Calculated properties

gas-phase reaction P(OH)3 → P(OH)2 + OH | ωB97M-V//PBE0-D3(BJ) (remark: not checked against measurements) | bond dissociation enthalpy at 298 K: 443.2 kJ mol⁻¹ | Gibbs free energy of reaction at 298 K and 1 bar: 394 kJ mol⁻¹ | Gibbs free energy of reaction at 500 K and 1 bar: 360 kJ mol⁻¹ | Gibbs free energy of reaction at 700 K and 1 bar: 327 kJ mol⁻¹
the gas-phase reaction Fe(CO)4(PF3) → Fe(CO)4 + PF3 | PBE0-D3(BJ) (remark: this method missed its lab check; a ground state's spin is unsure) | bond dissociation enthalpy at 298 K: 151.8 kJ mol⁻¹ | ΔS(298 K, 1 bar) for the reaction: 190 J/(mol K)
gas-phase reaction Si(NHiPr)(NMe2)3 → Si(NMe2)3 + NHiPr | ωB97M-V//PBE0-D3(BJ) (remark: not checked against measurements) | bond dissociation enthalpy at 298 K: 453.1 kJ mol⁻¹ | Gibbs free energy of reaction at 298 K and 1 bar: 386 kJ mol⁻¹ | Gibbs free energy of reaction at 500 K and 1 bar: 340 kJ mol⁻¹ | Gibbs free energy of reaction at 700 K and 1 bar: 294 kJ mol⁻¹
the gas-phase reaction Ag(allyl) → Ag + allyl | PBE0-D3(BJ) (remark: not checked against measurements) | bond dissociation enthalpy at 298 K: 114.2 kJ mol⁻¹ | ΔS(298 K, 1 bar) for the reaction: 109 J/(mol K)
gas-phase reaction TiEt(NMe2)3 → TiEt(NMe2)2 + NMe2 | r2SCAN-D4//PBE0-D3(BJ) (remark: not checked against measurements) | bond dissociation enthalpy at 298 K: 334.7 kJ mol⁻¹
gas-phase reaction Ti(NMe2)4(NH2Me) → Ti(NMe2)4 + MeNH2 | ωB97M(2)//PBE0-D3(BJ) (remark: not checked against measurements) | bond dissociation enthalpy at 298 K: 25.5 kJ mol⁻¹
gas-phase reaction Sr(NEtMe)2 → Sr(NEtMe) + NEtMe | r2SCAN-D4//PBE0-D3(BJ) (remark: not checked against measurements) | bond dissociation enthalpy at 298 K: 238.3 kJ mol⁻¹
gas-phase reaction Mo(CO)5(CNMe) → Mo(CO)4(CNMe) + CO, CNMe: methyl isocyanide | r2SCAN-D4//PBE0-D3(BJ) (remark: this method missed its lab check) | bond dissociation enthalpy at 298 K: 170.1 kJ mol⁻¹
gas-phase reaction GeI2 → GeI + I | PBE0-D3(BJ) (remark: spin-orbit coupling is treated only roughly) | bond dissociation enthalpy at 298 K: 260.2 kJ mol⁻¹ | ΔS(298 K, 1 bar) for the reaction: 113 J/(mol K)
gas-phase reaction GeMe3(hfac) → GeMe3 + hfac, hfac: hexafluoroacetylacetonato | r2SCAN-D4//PBE0-D3(BJ) (remark: not checked against measurements) | bond dissociation enthalpy at 298 K: 353.6 kJ mol⁻¹
gas-phase reaction CrCl → Cr + Cl | CCSD(T)//PBE0-D3(BJ) (remark: a large T1 diagnostic) | bond dissociation enthalpy at 298 K: 370.1 kJ mol⁻¹
the gas-phase reaction Ta(nPr)Cl4 → TaCl4 + nPr | ωB97M-V//PBE0-D3(BJ) | bond dissociation enthalpy at 298 K: 209.0 kJ mol⁻¹ | Gibbs free energy of reaction at 298 K and 1 bar: 151 kJ mol⁻¹ | Gibbs free energy of reaction at 500 K and 1 bar: 110 kJ mol⁻¹ | Gibbs free energy of reaction at 700 K and 1 bar: 69 kJ mol⁻¹